crystal  symmetry  case  functional  remark  ionization energy [eV]  measured
delafossite InAgO2 (11-20)  R-3m  6.6 Å slab  LAK  -  5.35  -
monoclinic As2Se3  P21/c  sheet, 1 layer  PBE+D3  -  5.15  -
BaNaP (10-10)  P-62m  6.8 Å slab  DFT (PBEsol)  -  2.63  -
GaS  R3m  2D sheet, 2-layer  PBE0@PBE  -  6.81  GaS (P63/mmc): ionisation energy 6.5 eV
GaN (10-10)  -  5.5 Å slab  vdW-DF-cx  -  5.78  GaN (P63mc): ionisation energy 7.5 eV (p-type; sum of electron affinity and band gap)
ordered Ga0.4Al0.6P0.8As0.2 (11-20)  R3m  5.9 Å slab  DFT (PBE)  -  5.48  -
zinc-blende Si0.5Ge0.5 (110)  F-43m  d_slab = 5.9 Å, hydrogen termination  HSE06@PBE  -  5.07  -
GePbCSn (11-20)  P3m1  8.1 Å slab  DFT (PBEsol)  -  4.52  -
Pb2SSe  P4/nmm  (100) surface, 8.5 Å film  HSE06@PBE  -  4.93  -
CdSb-type ZnSb (100)  -  9.4 Å slab  PBE+D3  -  4.77  -
AlSb  F-43m  (110) surface, 6.6 Å film  DFT (PBE)  -  4.79  ionisation energy 5.15 eV (single crystal, (110) face, photoelectric threshold)
Sn3Se2Te  Immm  (100) surface, 8.7 Å film  hybrid DFT (HSE06)  -  4.70  -
SiH  P-3m1  sheet, 2 layers  DFT (LDA)  -  5.25  -
Sc2Se3 (010)  Pnma  3.8 Å slab  DFT (r2SCAN)  -  6.55  -
Li3PS2Se2 (100)  P-421m  9.2 Å slab  DFT (LDA)  -  5.91  -
BiSbSeTe2  R3m  2D sheet, 3-layer  rSCAN  doubtful  4.93  -